First-principles data

TaO (tantalum oxide) (R3̄m) | r2SCAN | unit-cell parameter a 2.803 Å | lattice parameter c 9.689 Å | theoretical density 14.88 g/cm3 | average nearest-neighbour interatomic distance 2.286 Å
NaMnCl₃ (sodium manganese chloride) (R3̄) | HSE06 | unit-cell parameter a 6.628 Å | lattice parameter c 18.74 Å | theoretical density 2.575 g/cm3 | average nearest-neighbour interatomic distance 2.575 Å; vs lab value: a = 6.591, c = 18.627 Å (ilmenite type, single crystal, single-crystal X-ray diffraction), density 2.62 g/cm³ (ilmenite type, 293 K, immersion in toluene)
CsLiTeCl6 (P312), at 6 GPa | r2SCAN | unit-cell parameter a 6.522 Å | lattice parameter c 6.264 Å | theoretical density 3.455 g/cm3 | average nearest-neighbour interatomic distance 2.531 Å | minimum first-shell distance around Cs 3.158 Å | longest Cs bond length in the first coordination shell 3.158 Å
alpha-LiIO₃, (0001)-plane biaxial strain: +0.8% | r2SCAN | unit-cell parameter a 5.520 Å | lattice parameter c 5.131 Å | theoretical density 4.460 g/cm3 | average nearest-neighbour interatomic distance 1.865 Å | minimum first-shell distance around I 1.814 Å | longest I bond length in the first coordination shell 1.814 Å; vs lab value: unstrained LiIO3 (E2_3, P63): a = 5.48, c = 5.17 Å; unstrained LiIO3 (P63): density 4.47 g/cm³ (single crystal)
LaGaAl3 (I4mm) | r2SCAN | unit-cell parameter a 4.299 Å | lattice parameter c 11.19 Å | theoretical density 4.650 g/cm3 | average nearest-neighbour interatomic distance 2.726 Å
InGa₃N₃As (P3m1) | r2SCAN | unit-cell parameter a 3.456 Å | lattice parameter c 11.54 Å | theoretical density 6.129 g/cm3 | average nearest-neighbour interatomic distance 2.042 Å
InAl₃P₄ (indium aluminum phosphide) (P4̄m2), at 0.5 GPa | r2SCAN | unit-cell parameter a 3.933 Å | lattice parameter c 11.14 Å | theoretical density 3.079 g/cm3 | average nearest-neighbour interatomic distance 2.391 Å | minimum first-shell distance around In 2.519 Å | longest In bond length in the first coordination shell 2.519 Å
Li2O (Pnma), -1% uniaxial strain along [010] | r2SCAN | unit-cell parameter a 5.059 Å | b 3.059 Å | lattice parameter c 5.823 Å | theoretical density 2.202 g/cm3 | average nearest-neighbour interatomic distance 1.936 Å | minimum first-shell distance around O 1.928 Å; vs lab value: unstrained Li2O (Fm-3m): density 2.013 g/cm³ (given as specific gravity)
CV2 (P-3m1) | PBEsol | unit-cell parameter a 2.860 Å | lattice parameter c 4.478 Å | theoretical density 5.963 g/cm3 | average nearest-neighbour interatomic distance 2.004 Å | mean interatomic distance between vanadium and its 3 nearest neighbouring atoms 2.004 Å; vs lab value: a = 2.9, c = 4.587 Å (Mo2C type), density 5.75 g/cm³ (Mo2C type, x-ray)
NbMnRuIr intermetallic (F4̄3m) | r2SCAN | unit-cell parameter a 6.221 Å | theoretical density 12.17 g/cm3 | average nearest-neighbour interatomic distance 2.694 Å | minimum first-shell distance around Ir 2.694 Å | longest Ir bond length in the first coordination shell 2.694 Å
TiCrSe₂ (titanium chromium selenide) (P3̄1m) | PBEsol (remark: doubtful) | unit-cell parameter a 6.023 Å | lattice parameter c 6.405 Å | theoretical density 6.381 g/cm3 | average nearest-neighbour interatomic distance 2.560 Å
Ba₆S₅Te (C2/m) | HSE06 | unit-cell parameter a 7.991 Å | b 13.83 Å | lattice parameter c 7.979 Å | theoretical density 4.443 g/cm3 | average nearest-neighbour interatomic distance 3.175 Å | β (conventional cell) 109.5 degrees